Calculated properties

## Ti3Se4 (P6_3/m)
r2SCAN+rVV10 results
elongation of the equilibrium morphology: 1.08
Wulff shape flatness: 1
fraction of the Wulff shape covered by the predominant {hkl} family: 30 %
⟨γ⟩_Wulff: 0.87 J m-2
formation energy of a 5-nanometer particle: -1.229 eV atom⁻¹
Wulff shape sphericity Ψ: 0.97

## monoclinic DyNbO4
DFT (r2SCAN) results
elongation of the equilibrium morphology: 1.08
Wulff shape flatness: 1.37
fraction of the Wulff shape covered by the predominant {hkl} family: 30 %
⟨γ⟩_Wulff: 1.09 J m-2
formation energy of a 5-nanometer particle: -3.375 eV atom⁻¹
Wulff shape sphericity Ψ: 0.91